First-principles data

r2SCAN run on CaBe4O5 (calcium beryllium oxide) [Cmc2_1] finished: V/N = 8.5 Å^3/atom
r2SCAN run on Cs2Au2BeAs2 (cesium gold beryllium arsenide) [C2/m] finished: ρ = 5.51 g cm⁻³, atomization energy per atom = 3.01 eV/atom
r2SCAN run on KV4C3O2 [R-3m] finished: largest local moment = 0.89 μ_B, μ0M = 0.00 T, absolute spin polarisation at the Fermi level = 0.0 %, energy change from FM to the most stable non-FM ordering = -67 meV per magnetic atom
r2SCAN run on MgZrPd2 intermetallic [Fm-3m] finished: shear modulus μ = 39 GPa, tensile modulus = 108 GPa